{"formula": "Cl at the Σ9 (111)/(-1-15)[1-10] asymmetric tilt grain boundary in fcc Cu", "case": "number of solute atoms per unit GB area = 1.0 nm⁻²", "xc": "RPBE", "remark": "the same calculation in r2SCAN missed its lab check; a lower structure may exist", "segregation energy at the most stable site, relative to the most stable site in bulk Cu (negative = bound) [eV]": -0.62}